In (001)/1L-GeS by r2SCAN+rVV10 with HSE06 band edges (remark: this method failed a lab check: a barrier's change between two contacts, against spectra) -> electron barrier 0.753 eV, hole barrier 1.65 eV
cubic CoSi (100)/tetragonal BaHBr (001) Schottky contact by r2SCAN+rVV10 with HSE06 band edges (remark: this method failed a lab check: a barrier's change between two metals on one substrate) -> electron barrier 1.77 eV, hole barrier 2.31 eV
trigonal ZrTe2 (0001)/cubic Cs2PbCl6 (110) Schottky contact by r2SCAN+rVV10 with HSE06 band edges (remark: this method failed a lab check: a barrier's change between two metals on one substrate) -> electron barrier 0.124 eV, hole barrier 2.30 eV
film of Mg (0001) on matlockite-type LaOCl (001) by r2SCAN+rVV10 with HSE06 band edges -> electron barrier 1.23 eV
cubic NiSi2 (111)/tetragonal CuPN2 (110) Schottky contact by r2SCAN+rVV10 with HSE06 band edges (remark: this method failed a lab check: a barrier's change between two metals on one substrate) -> electron barrier 1.93 eV, hole barrier 1.36 eV
cubic Au (100)/tetragonal BaWO4 (001) Schottky contact by r2SCAN+rVV10 with HSE06 band edges (remark: this method failed a lab check: a barrier's change between two metals on one substrate) -> electron barrier 2.54 eV, hole barrier 3.67 eV
hexagonal NbN (10-12)/tetragonal Ba3In2O6 (001) Schottky contact, coincidence cell 2 by r2SCAN+rVV10 with HSE06 band edges (remark: this method failed a lab check: a barrier's change between two metals on one substrate) -> electron barrier -0.582 eV, hole barrier 2.70 eV
cubic Ta (100)/monoclinic HfO2 (11-1) Schottky contact by r2SCAN+rVV10 with HSE06 band edges (remark: this method failed a lab check: a barrier's change between two metals on one substrate) -> electron barrier 1.35 eV, hole barrier 4.32 eV